First-principles data

When MnZn$_2$CoSe$_4$ [No. 111] (+1.5% uniaxial strain along [001]) is calculated with PBEsol+DMFT, the largest screened d-shell local moment in the paramagnetic phase is 4.688 μB and the instantaneous d-shell moment (maximum over sites) is 4.720 μB.

We ran PBEsol+DMFT on CsRhS2 [Immm] and found that its largest screened d-shell local moment in the paramagnetic phase is 0.028 μB and its instantaneous d-shell moment (maximum over sites) is 1.333 μB.

When Zr2Co2Ag [Immm] (-1.5% biaxial strain in the (001) plane) is calculated with PBEsol+DMFT, the largest screened d-shell local moment in the paramagnetic phase is 0.220 μB, the instantaneous d-shell moment (maximum over sites) is 1.452 μB and the QP mass enhancement is 1.272.

We ran PBEsol+DMFT on Sc$_3$PdGa$_2$ [No. 123] and found that its largest screened d-shell local moment in the paramagnetic phase is 0.024 μB, its instantaneous d-shell moment (maximum over sites) is 0.772 μB and its QP mass enhancement is 1.004.

When Nb$_2$W$_2$CN$_3$ [No. 6] is calculated with PBEsol+DMFT, the largest screened d-shell local moment in the paramagnetic phase is 0.074 μB, the instantaneous d-shell moment (maximum over sites) is 1.599 μB and the QP mass enhancement is 1.030.

We ran PBEsol+DMFT on CoAgSn$_4$ [No. 123] and found that its largest screened d-shell local moment in the paramagnetic phase is 0.179 μB, its instantaneous d-shell moment (maximum over sites) is 1.373 μB and its QP mass enhancement is 1.203.

We ran PBEsol+DMFT on LaNi$_2$Ga [No. 166] and found that its largest screened d-shell local moment in the paramagnetic phase is 0.064 μB, its instantaneous d-shell moment (maximum over sites) is 1.000 μB and its QP mass enhancement is 1.208.

When BaSrTi2N4 [I-4] is calculated with PBEsol+DMFT, the largest screened d-shell local moment in the paramagnetic phase is 0.029 μB and the instantaneous d-shell moment (maximum over sites) is 1.377 μB.

When CuNi$_2$Sn [No. 123] is calculated with PBEsol+DMFT, the largest screened d-shell local moment in the paramagnetic phase is 0.064 μB, the instantaneous d-shell moment (maximum over sites) is 0.964 μB and the QP mass enhancement is 1.319.

When Nb2Cu [P4/nmm] is calculated with PBEsol+DMFT, the largest screened d-shell local moment in the paramagnetic phase is 0.136 μB, the instantaneous d-shell moment (maximum over sites) is 1.772 μB and the QP mass enhancement is 1.108.

When Ti$_2$VWN$_2$ [No. 99] (on the lattice of Ti2TaWN2) is calculated with PBEsol+DMFT, the largest screened d-shell local moment in the paramagnetic phase is 0.921 μB, the instantaneous d-shell moment (maximum over sites) is 2.011 μB and the QP mass enhancement is 1.844.

We ran PBEsol+DMFT on ZrPtCoZn [No. 119] and found that its largest screened d-shell local moment in the paramagnetic phase is 0.809 μB, its instantaneous d-shell moment (maximum over sites) is 1.552 μB and its QP mass enhancement is 2.414.

When BaNiPF [No. 129] is calculated with PBEsol+DMFT, the largest screened d-shell local moment in the paramagnetic phase is 0.037 μB, the instantaneous d-shell moment (maximum over sites) is 0.916 μB and the QP mass enhancement is 1.114.

We ran PBEsol+DMFT on Ta$_4$TiVN$_6$ [No. 174] and found that its largest screened d-shell local moment in the paramagnetic phase is 0.048 μB, its instantaneous d-shell moment (maximum over sites) is 1.687 μB and its QP mass enhancement is 1.076.

We ran PBEsol+DMFT on Fe$_3$NiCo$_2$ [No. 65] and found that its largest screened d-shell local moment in the paramagnetic phase is 2.232 μB and its instantaneous d-shell moment (maximum over sites) is 2.574 μB.

We ran PBEsol+DMFT on V$_2$W$_3$N$_5$ [No. 187] and found that its largest screened d-shell local moment in the paramagnetic phase is 0.156 μB, its instantaneous d-shell moment (maximum over sites) is 1.729 μB and its QP mass enhancement is 1.144.

When MoN$_2$ [No. 194] (at 10 GPa) is calculated with PBEsol+DMFT, the largest screened d-shell local moment in the paramagnetic phase is 0.046 μB and the instantaneous d-shell moment (maximum over sites) is 1.659 μB.

We ran PBEsol+DMFT on WMoSe$_3$Te [No. 156] and found that its largest screened d-shell local moment in the paramagnetic phase is 0.040 μB and its instantaneous d-shell moment (maximum over sites) is 1.763 μB.

When FeNbO$_4$ [No. 30] (on the lattice of ScNbO4) is calculated with PBEsol+DMFT, the largest screened d-shell local moment in the paramagnetic phase is 4.737 μB and the instantaneous d-shell moment (maximum over sites) is 4.762 μB.

When Ni$_6$BiSb [No. 65] is calculated with PBEsol+DMFT, the largest screened d-shell local moment in the paramagnetic phase is 0.118 μB, the instantaneous d-shell moment (maximum over sites) is 0.965 μB and the QP mass enhancement is 1.513.

When TiTa$_2$W$_3$ [No. 35] is calculated with PBEsol+DMFT, the largest screened d-shell local moment in the paramagnetic phase is 0.244 μB, the instantaneous d-shell moment (maximum over sites) is 1.647 μB and the QP mass enhancement is 1.087.

When La$_2$Ru$_3$Co [No. 166] is calculated with PBEsol+DMFT, the largest screened d-shell local moment in the paramagnetic phase is 0.618 μB, the instantaneous d-shell moment (maximum over sites) is 1.577 μB and the QP mass enhancement is 1.553.

We ran PBEsol+DMFT on Cu$_2$Br$_3$Cl [No. 6] (on the lattice of Ag2Br3Cl) (remark: doubtful: the run may have ended in a false, metastable or unconverged electronic or spin state) and found that its largest screened d-shell local moment in the paramagnetic phase is 0.031 μB, its instantaneous d-shell moment (maximum over sites) is 0.316 μB and its QP mass enhancement is 1.003.

We ran PBEsol+DMFT on Zr$_2$VMo [No. 166] and found that its largest screened d-shell local moment in the paramagnetic phase is 2.323 μB and its instantaneous d-shell moment (maximum over sites) is 2.782 μB.